Computed values

Formula & Case & Theory & Remark & Arrhenius activation energy at 250 °C, relative to the adsorbed state [eV] & Decadic logarithm of the rate coefficient in s⁻¹ for reaction out of the adsorbed state at 250 °C & log10 of the gross forward rate per site in s⁻¹ at 250 °C, not corrected for the reverse reaction \\
\hline
a-HfO$_{2}$ slab with 6.7 surface OH per nm² & reaction [C2H3O2]* + Hf(MeCp)2Me2 → Me* + [C2H3O2]Hf(MeCp)2Me* (Hf(MeCp)2Me2 = dimethylbis(methylcyclopentadienyl)hafnium) at a full inhibitor layer of acetic acid (bound by AcOH + OH* → C2H3O2* + H2O; 6.7 per nm²), 1.19 nm² cell, gas at 10 Pa & transition-state theory on optB88-vdW//r2SCAN+rVV10 & not checked against measurements; from a constrained structure, not a true saddle; one patch of a glass that a learned potential made; with estimated vibrations & 2.08 & -8.7 & -13.6 \\